Calculated properties

Crystal  Space group  Theory  Remark  Alloy formation enthalpy from the R3m parent compounds WNbS2Se2 and WNbS2Te2 [meV per atom]
W2Nb2S4Te3Se  Pm  hybrid DFT (HSE06)  doubtful: it includes the strain energy of another functional's geometry  -5.906